First-principles data

We ran transition-state theory on r2SCAN+rVV10 on the reaction [C4H12NSi]* + Ru(tmm)(CO)3 → [C4H12NSi]Ru(tmm)(CO)2* + CO (Ru(tmm)(CO)3 = tricarbonyl(trimethylenemethane)ruthenium) at a full inhibitor layer of bis(dimethylamino)dimethylsilane (bound by SiMe2(NMe2)2 + H* → SiC4H12N* + C2H7N; 1.7 per nm²) on amorphous HfO2 with 6.7 OH per nm² (1.19 nm² cell, gas at 10 Pa) (remark: not checked against measurements; an unconfirmed saddle; one patch of a glass that a learned potential made; with estimated vibrations) and found that its log10 of the prefactor of the reaction from the adsorbed state in s⁻¹ at 250 °C is 13.2 and its log10(k/s⁻¹) from the adsorbed state at 250 °C is -6.8.
When the reaction O-H* + MoCl5 → O-MoCl4* + HCl at a full inhibitor layer of phenylphosphonic acid (bound by PhPO3H2 + OH* → PC6H6O3* + H2O; 3.4 per nm²), less one molecule per cell, on amorphous SiO2 with 4.1 OH per 100 Å² of surface (1.45 nm² cell, gas at 10 Pa) is calculated with transition-state theory on r2SCAN+rVV10 (remark: not checked against measurements; from a constrained structure, not a true saddle; one patch of a glass that a learned potential made; the slab has a lower form; with estimated vibrations), the log10 of the prefactor of the reaction from the adsorbed state in s⁻¹ at 400 °C is 13.2 and the log10(k/s⁻¹) from the adsorbed state at 400 °C is -3.9.
We ran transition-state theory on r2SCAN+rVV10 on the reaction [C5H14NSi]* + Hf(OtBu)4 → OtBu* + [C5H14NSi]Hf(OtBu)3* (Hf(OtBu)4 = tetrakis(tert-butoxo)hafnium) at a full inhibitor layer of (dimethylamino)trimethylsilane (bound by SiMe3(NMe2) → SiC5H14N* + ½ H2; 1.9 per nm²) on bare Ru(0001) (1.57 nm² cell, gas at 10 Pa) (remark: not checked against measurements; a structure isn't fully relaxed; from a constrained structure, not a true saddle; with estimated vibrations) and found that its log10 of the prefactor of the reaction from the adsorbed state in s⁻¹ at 250 °C is 11.8 and its log10(k/s⁻¹) from the adsorbed state at 250 °C is -12.5.
When the reaction [C2H3O2]* + Hf(NMe2)4 → NMe2* + [C2H3O2]Hf(NMe2)3 (Hf(NMe2)4 = tetrakis(dimethylamido)hafnium) at a full inhibitor layer of acetic acid (bound by AcOH + NH2* → C2H3O2* + NH3; 4.3 per nm²) on amorphous Si3N4 with 4.3 NH2 and 4.3 NH per nm² (1.16 nm² cell, gas at 10 Pa) is calculated with transition-state theory on r2SCAN+rVV10 (remark: not checked against measurements; an unconfirmed saddle; its edge-sharing tetrahedra may be unusually reactive; one patch of a glass that a learned potential made; the slab has a lower form; with estimated vibrations), the log10 of the prefactor of the reaction from the adsorbed state in s⁻¹ at 250 °C is 9.1 and the log10(k/s⁻¹) from the adsorbed state at 250 °C is -7.0.
We ran transition-state theory on r2SCAN+rVV10 on the reaction MoO2Cl2 → MoO2Cl* + Cl* at a full inhibitor layer of methanethiol (bound by MeSH → CH3S* + ½ H2; 7.8 per nm²), less one molecule per cell, on Mo (110), bare (1.54 nm² cell, gas at 10 Pa) (remark: not checked against measurements; with estimated vibrations) and found that its log10 of the prefactor of the reaction from the adsorbed state in s⁻¹ at 400 °C is 13.2 and its log10(k/s⁻¹) from the adsorbed state at 400 °C is -1.8.
When the reaction Mo(CO)6 → Mo(CO)5* + CO* at a full inhibitor layer of methanethiol (bound by MeSH → CH3S* + ½ H2; 8.1 per nm²), less one molecule per cell, on W (110), bare (1.48 nm² cell, gas at 10 Pa) is calculated with transition-state theory on r2SCAN+rVV10 (remark: not checked against measurements; from a constrained structure, not a true saddle; the reference layer relaxed to a lower form; with estimated vibrations), the log10 of the prefactor of the reaction from the adsorbed state in s⁻¹ at 250 °C is 10.0.
When the reaction MoCl5 → MoCl4* + Cl* at a full inhibitor layer of hexanethiol (bound by HexSH → C6H13S* + ½ H2; 5.6 per nm²) on clean (100)-oriented TiN surface (1.78 nm² cell, gas at 10 Pa) is calculated with transition-state theory on r2SCAN+rVV10 (remark: not checked against measurements; from a constrained structure, not a true saddle; the adsorbed precursor is ionized, so this holds only at about one per cell; the inhibitors move aside, over an unknown barrier; the top may be a constrained point on the way into the layer; with estimated vibrations), the log10 of the prefactor of the reaction from the adsorbed state in s⁻¹ at 400 °C is 12.2 and the log10(k/s⁻¹) from the adsorbed state at 400 °C is -9.5.
We ran transition-state theory on r2SCAN+rVV10 on the reaction MoF6 → MoF5* + F* at a full inhibitor layer of ethanol (bound by EtOH + OH* → C2H5O* + H2O; 5.4 per nm²) on amorphous Al2O3 with 7.2 OH per 100 Å² of surface (1.11 nm² cell, gas at 10 Pa) (remark: not checked against measurements; one patch of a glass that a learned potential made; the slab has a lower form; with estimated vibrations) and found that its log10 of the prefactor of the reaction from the adsorbed state in s⁻¹ at 400 °C is 13.2 and its log10(k/s⁻¹) from the adsorbed state at 400 °C is 5.8.
We ran transition-state theory on r2SCAN+rVV10 on the reaction HfCp(NMe2)3 → Hf(C5H5)(NMe2)2* + NMe2* (HfCp(NMe2)3 = (cyclopentadienyl)tris(dimethylamido)hafnium) at a full inhibitor layer of acetylacetone (enol) (bound by Hacac → C5H7O2* + ½ H2; 2.7 per nm²) on Cu (111), bare (1.48 nm² cell, gas at 10 Pa) (remark: not checked against measurements; a structure isn't fully relaxed; from a constrained structure, not a true saddle; the inhibitors move aside, over an unknown barrier; with estimated vibrations) and found that its log10 of the prefactor of the reaction from the adsorbed state in s⁻¹ at 250 °C is 9.8 and its log10(k/s⁻¹) from the adsorbed state at 250 °C is -11.2.